First-principles data

Ta4N5 (I4/m), V on Ta's site, rich limits set by the pure elements or spontaneous vacancies, ignoring other compounds by PBEsol on r2SCAN geometries (remark: not checked against measurements) -> solution energy of V under Ta-rich conditions, relative to bulk V 0.41 eV, solution energy of V under N-rich conditions, relative to bulk V -2.42 eV
CH3O/Ru(10-15) precovered with p-cymene at a density of 0.6 nm⁻², 1.69 nm² cell, cymene: p-cymene by RPBE//rev-vdW-DF2 (remark: the same calculation in rev-vdW-DF2 missed its lab check on clean surfaces; the search may have missed a lower arrangement of the layer; the clean surface's cell may differ in width) -> ΔE_ads relative to the clean surface (positive = weaker adsorption) 0.06 eV
monoclinic hafnium oxide, H_i-Ca_Hf complex, net spin moment: 0 μB for charge +1, 1 μB for charge 0, metastable defect configuration for charge 0 by DD-r2SCAN (remark: one charge is never the lowest (negative U); the carrier changes its orbital on the way; one vibration describes it poorly; the host also self-traps holes; from an extrapolated curve; such barriers missed their lab check, and real ones can be far lower) -> Marcus barrier height for hole trapping at the defect with charge 0 0.42 eV
h-boron nitride, H_i-Mg_B complex, at the measured lattice, charge -1, spin 1/2, about Cs symmetry, nucleus: H with 1 N at 1.02 Å and 1 Mg at 2.07 Å, part of the defect, 4.12 Å from the atom with the most spin by HSE06 (remark: this charge is never the stable one) -> isotropic ¹H HFCC a_iso -2.02 MHz, axial component b of the ¹H hyperfine tensor (with A∥ = a + 2b) 2.24 MHz, atomic spin population (Voronoi partitioning) 0.003 electrons